Calculated properties

Ag<sub>2</sub>HgSiSe<sub>4</sub> (space group I-42m) by optPBE-vdW => formation energy -0.21 eV atom⁻¹